Computed values

Compound & Symmetry & System & Theory & Remark & Result \\
\hline
Au & Fm-3m & Pd migration by the vacancy mechanism, path: the lowest for long-range travel, on Au's site, paired with a vacancy of Au & RPBE & a rival form or path lies close; the same calculation in PBEsol missed its lab check & migration volume (positive if pressure raises the barrier) 3.8 Å³; slope of the migration barrier with tensile biaxial strain in the (111) plane (minimum over orientations) -20 meV/%; slope of the migration barrier with tensile biaxial strain in the (111) plane (maximum over orientations) -14 meV/%; slope of the migration barrier with tensile strain under uniaxial stress along [100] (minimum over orientations) -49 meV/%; slope of the migration barrier with tensile strain under uniaxial stress along [100] (maximum over orientations) 21 meV/% \\
uncharged aqueous species [Ge(C$_{2}$O$_{4}$)$_{2}$(H$_{2}$O)$_{2}$] & - & octahedral, singlet, ligand bound by 4 carboxyl O; ligand, in any protonation state: oxalate & B3LYP-D4/C-PCM with no outer waters & - & O-H bond length of the most positive H 0.977 Å; zero-point energy 278.4 kJ/mol; coordination number of Ge 6 \\
amorphous phase of In-Ga-Zn-O with 1:1:4 cation stoichiometry & - & In atom (bonded to 5 O; 2.47 Å from the defect) at interstitial H (charge +1; as a hydroxyl; nearest metals In at 2.5 Å, Zn at 2.5 Å, Zn at 2.5 Å, Zn at 2.7 Å and In at 2.8 Å) & LAK on r2SCAN geometries & such values missed their lab check, which had only other elements; a learned potential made the glass; includes a lasting rearrangement of the glass & quadrupole coupling C_Q of ¹¹⁵In 211 MHz \\
gaseous WO(NEt2)4 & - & - & PBE0-D3(BJ) & - & dipole moment 2.56 D; HOMO energy -5.93 eV; computed HOMO-LUMO gap 4.60 eV; zero-point energy 1476.3 kJ/mol; standard entropy at 298 K 763 J/(mol K); harmonic wavenumber of the strongest infrared band 3118 cm-1 \\
amorphous In-Ga-Zn oxide (In:Ga:Zn = 1:1:2) & - & O atom (bonded to 1 Ga and 2 Zn at 1.83 to 1.95 Å), defect-free, quenched sample 4 & LAK on r2SCAN geometries & such values missed their lab check; a learned potential made the glass & quadrupole coupling C_Q of ¹⁷O 4.61 MHz \\
gas-phase reaction GaMe3 + HF → GaMe2F + CH4 & - & - & ωB97M(2)//PBE0-D3(BJ) & - & reaction enthalpy at 298 K -125.5 kJ/mol \\
Ru(PhEt)(chd) adsorbed on Ru(0001) precovered with 3.8 NH per nm² & - & 1.59 nm² cell, PhEt: ethylbenzene, chd: 1,3-cyclohexadiene & optB88-vdW//rev-vdW-DF2 & the same calculation in rev-vdW-DF2 missed its lab check on clean surfaces & adsorption energy (negative if bound) -1.25 eV; change in adsorption energy from the clean surface (positive if weaker) 0.60 eV \\
gas-phase dissociation ZnEt2(NHMe2)⁺ → ZnEt(NHMe2) + C2H5⁺ & - & - & ωB97M-V//ωB97X-D3(BJ) & not checked against measurements & dissociation energy at 0 K 3.86 eV \\
amorphous Ga-Zn oxide (Ga:Zn = 1:5) & - & Zn atom (with a share of the trapped electrons; neighbours O at 1.96 and 2.05 Å; nearest metal Zn at 2.41 Å; 4.02 Å from the defect) at interstitial H (charge -1; as a hydroxyl; nearest metals Zn at 2.4 Å, Zn at 2.4 Å, Zn at 2.6 Å, Zn at 2.6 Å and Zn at 2.7 Å) & DFT-r2SCAN & a learned potential made the glass; metals trap two of the electrons, and in HSE06 such forms are almost never as stable as charge +1; includes a lasting rearrangement of the glass & gain of s electrons in the atom's sphere (relative to the same atom without the defect) 0.17 \\
SnCl4 adsorbed on bare Cu(111) & - & coverage 1.14 per nm², reacted: split into SnCl2 (on Cu) and 2 × Cl (on Cu), 2 Sn-Cl bonds opened & vdW-DF2 & - & shortest bond from adsorbate Sn to surface Cu 2.77 Å \\
NbCl5 adsorbed on hydroxylated α-Al2O3(0001), with 15.3 bridging OH per nm² & - & coverage 0.73 per nm², intact & RPBE-D3//r2SCAN+rVV10 & not checked against measurements; a bond of the surface opens & adsorption energy (negative if bound) -1.14 eV \\
Pca2_1 HfO$_{2}$:(La,Al) with 6.25% La and 6.25% Al on the cation sublattice and 3.12% charge-compensating V_O on the O sublattice & - & zero external stress, random alloy modelled by one Hf$_{28}$La$_{2}$Al$_{2}$O$_{62}$ SQS & DFT (LDA) & the polar phase is strongly distorted & mean static permittivity (at fixed strain) 24.6; static permittivity along the long axis a (at fixed strain) 19.6; static permittivity along b (at fixed strain) 24.6; static permittivity along the polar axis c (at fixed strain) 29.6 \\
gaseous AlH2Et & - & - & PBE0-D3(BJ) & - & Al-H distance (centre to ligand) 1.591 Å; Al-C distance (centre to ligand) 1.957 Å; intrinsic atomic orbital charge on the central Al 0.84 e; Bader charge on the central Al 2.24 e \\
Si$_{44}$N$_{62}$H$_{26}$ model of a-SiN:H with 20% hydrogen content & - & reaction Si-N + H2S → Si-SH + H-N of one molecule with one Si-N bond, attack on Si bonded to 4 N, cleaving one typical 1.75 Å bond to N that links 3 Si, at 112° and 124° to that bond & rev-vdW-DF2 on r2SCAN+rVV10 geometries & barely checked against measurements; the glass is a bond-switching model; other bonds change too; probably about 0.2 eV too low, to judge by coupled cluster on molecules; the attacked bond doesn't fully break & transition-state energy (relative to the free gas and the empty glass) 5.71 eV; activation barrier (from the molecule's lowest state beside the bond) 4.81 eV \\
the gas-phase dissociative ionization e⁻ + hmds → (CH3)3SiN + SiMe3⁺ + 2 e⁻ & - & parent molecule: bis(trimethylsilyl)aminyl radical & ωB97M-V//ωB97X-D3(BJ) & not checked against measurements & thermochemical threshold energy at 0 K 10.50 eV \\
tricarbonyl(1,3-cyclohexadiene)ruthenium adsorbed on bare θ-TaN(0001), ending in Ta & - & molecular adsorbate, areal density 1.12 nm⁻² & r2SCAN+rVV10 & the surface is metastable, as it has a lower form & deformation energy of the surface 0.44 eV; deformation energy of the adsorbate 7.87 eV; interaction energy of the deformed adsorbate and surface -16.57 eV; nonlocal dispersion term of the adsorption energy -1.14 eV \\
4H-SiC & P63mc & P on Si's site next to interstitial F, in its lowest form at each charge & DD-r2SCAN & not checked against measurements & lowest principal value of the elastic dipole (positive if it expands the crystal) (charge 0) 7.5 eV; middle principal value of the elastic dipole (positive if it expands the crystal) (charge 0) 9.1 eV; highest principal value of the elastic dipole (positive if it expands the crystal) (charge 0) 10.2 eV \\
hydroxylated anatase TiO$_{2}$(001) at a terminal OH coverage of 4.7 nm⁻² & - & surface O atom (bonded to 3 Ti; 3.5 Å below the surface's top heavy atom) & r2SCAN on r2SCAN+rVV10 geometries & the real surface's full reconstruction is left out & Bader charge of O (ground state) -1.19 e; Bader charge of O (with the core hole, counting its charge) -0.77 e \\
WFCl$_{3}$⁺ + Cl + 2e⁻ channel in electron ionization of gaseous WFCl$_{4}$ & - & - & r2SCAN-D4//ωB97X-D3(BJ) & not checked against measurements & thermochemical threshold energy at 0 K 11.28 eV \\
monoclinic Zn$_{13}$Rh & C2/m & r²SCAN geometry, cell setting with c < b < a & HSE06 + Boltzmann transport with a constant mean free path & the same calculation in r2SCAN missed its lab check; a component's sign depends on the scattering that is assumed & ordinary weak-field Hall coefficient at 295 K (negative if electron-like) (averaged over directions) 0.936 ×10⁻¹⁰ m³/C \\
gas-phase dissociation WF5(OtBu) → WF5 + OtBu & - & - & PBE0-D3(BJ)//ωB97X-D3(BJ) & not checked against measurements & bond dissociation energy at 0 K 4.02 eV \\
Si(110), with one H on each top Si atom & - & etch step (*Si)(*SiH)2SiF + H2O(g) → (*Si)(*SiH)SiF(OH) + *SiH2 (H2O breaking the Si-Si chain bond), 1.25 nm² cell & r2SCAN+rVV10 & - & zero-point correction to the activation barrier (from the adsorbed state) -0.12 eV; zero-point correction to the transition-state energy (relative to the separated reactants) -0.07 eV; zero-point correction to the adsorption energy before reaction 0.05 eV; zero-point correction to the reaction energy (from the separated reactants to the product) 0.03 eV \\
reaction CCHCHCHCC* + O* → CCCHCHCC* + OH* on the Mo(321) surface & - & - & harmonic transition-state theory on r2SCAN+rVV10//rev-vdW-DF2 & the same calculation in rev-vdW-DF2 missed its lab check on barriers & log10 of the forward rate constant in s⁻¹ (200 °C, per site at unit coverages) -3.7; log10 of the forward rate constant in s⁻¹ (300 °C, per site at unit coverages) -0.7; log10 of the forward rate constant in s⁻¹ (400 °C, per site at unit coverages) 1.3; log10 of the backward rate constant in s⁻¹ (300 °C, per site at unit coverages) 3.3 \\
CH$_{3}$C(CH$_{2}$)CH$_{3}$ transfer from adsorbed Ta(CH$_{3}$C(CH$_{2}$)CH$_{3}$)Cl$_{4}$ to the Al-terminated Al$_{3}$Ta(110) surface to leave adsorbed TaCl$_{4}$ & - & - & harmonic transition-state theory on rev-vdW-DF2 & this method missed its lab check on barriers & log10 of the forward rate constant in s⁻¹ (200 °C) 8.8; log10 of the forward rate constant in s⁻¹ (300 °C) 9.4; log10 of the forward rate constant in s⁻¹ (400 °C) 9.9 \\